First-principles data

r²SCAN+rVV10 predicts that a 5-atom Re cluster on bare MgO(100) (lowest flat-lying form) (remark: the flat form isn't level) has a shortest intracluster Re–Re distance of 2.30 Å, a shortest distance to a surface O atom of 2.09 Å, a Σq_Bader over the cluster atoms of -0.57 e, a Hirshfeld net spin population N↑ − N↓ of the cluster of 0.7 μ_B and a binding energy of the cluster to the surface, relative to the free cluster in the same frozen geometry (positive if bound) of 5.45 eV. r²SCAN+rVV10 predicts that a 3-atom Re cluster on Ir(111) (lowest flat-lying form) has a shortest intracluster Re–Re distance of 2.44 Å, a shortest distance to a surface Ir atom of 2.50 Å, a Σq_Bader over the cluster atoms of 1.05 e, a Hirshfeld net spin population N↑ − N↓ of the cluster of 0.6 μ_B and a binding energy of the cluster to the surface, relative to the free cluster in the same frozen geometry (positive if bound) of 13.00 eV. r²SCAN+rVV10 predicts that rhenium cluster (n = 4) on a bare GaAs(110) substrate (most stable isomer lying flat on the surface) (remark: may include a change of the surface itself; the flat form isn't level) has a shortest intracluster Re–Re distance of 2.32 Å, a shortest distance to a surface Ga atom of 2.52 Å, a Σq_Bader over the cluster atoms of 0.78 e, a Hirshfeld net spin population N↑ − N↓ of the cluster of 0.0 μ_B and a binding energy of the cluster to the surface, relative to the free cluster in the same frozen geometry (positive if bound) of 10.69 eV. r²SCAN+rVV10 predicts that Re 6-mer on monolayer hexagonal BN (most stable structure that is 3D or stands on the surface) has a shortest intracluster Re–Re distance of 2.42 Å, a shortest distance to a surface N atom of 2.34 Å, a Σq_Bader over the cluster atoms of 0.43 e, a Hirshfeld net spin population N↑ − N↓ of the cluster of 1.8 μ_B and a binding energy of the cluster to the surface, relative to the free cluster in the same frozen geometry (positive if bound) of 2.16 eV. r²SCAN+rVV10 gives a 6-atom Re cluster on monolayer WS2 (lowest heaped or upright form) a shortest intracluster Re–Re distance of 2.44 Å, a shortest distance to a surface S atom of 2.32 Å, a Σq_Bader over the cluster atoms of 1.28 e, a Hirshfeld net spin population N↑ − N↓ of the cluster of 2.7 μ_B and a binding energy of the cluster to the surface, relative to the free cluster in the same frozen geometry (positive if bound) of 4.85 eV. r²SCAN+rVV10 predicts that Re_2 cluster adsorbed on Cu(100) (most stable isomer lying flat on the surface) has a shortest intracluster Re–Re distance of 2.21 Å, a shortest distance to a surface Cu atom of 2.50 Å, a Σq_Bader over the cluster atoms of 0.10 e, a Hirshfeld net spin population N↑ − N↓ of the cluster of 0.0 μ_B and a binding energy of the cluster to the surface, relative to the free cluster in the same frozen geometry (positive if bound) of 6.78 eV.